DFT results

crystal, symmetry, system, theory, remark, result
Ga substituting for Al at the Σ7 (321)[-111] symmetric tilt grain boundary in fcc Al, -, "one Ga atom per 0.30 nm² of boundary, pulled along its normal at 0 K with the lateral lattice held, 52-site bicrystal 4.9 Å across at its narrowest with boundaries 14 Å apart", RPBE, "not checked against measurements; a rearranged structure's, as its atoms slid first; usually a few % past an instability", peak normal stress σ_max in an ab initio tensile test 7.3 GPa
elemental ruthenium, P6_3/mmc, "ordered alloy with magnesium at a site fraction x = 1/16 on the ruthenium sublattice, neutral Ru15Mg cell of symmetry P-6m2, in tension along [0001], other stresses relaxed", DFT-PBEsol, not checked against measurements; earlier instabilities weren't tested; the pure host has one before its peak, "ideal tensile strength (ITS, first local maximum in true stress) 33.5 GPa; engineering strain at the peak of the tensile stress–strain curve 15 %; solute-induced relative change in the host's ideal strength in tension -29.7 %"
fcc Cu bicrystal with substitutional Ti at its Σ5 (210)[001] symmetric tilt boundary, -, "one Ti atom per 0.14 nm² of boundary, pulled along its normal at 0 K with the lateral lattice held, 30-site bicrystal 3.6 Å across at its narrowest with boundaries 12 Å apart", DFT-PBEsol, "not checked against measurements; a rearranged structure's, as its atoms slid first; usually a few % past an instability", peak normal stress σ_max in an ab initio tensile test 18.9 GPa
gallium mononitride, F-43m, "in tension along [110], other stresses relaxed", RPBE, the same calculation in r2SCAN missed its lab check, "ideal tensile strength (ITS, first local maximum in true stress) 29.2 GPa"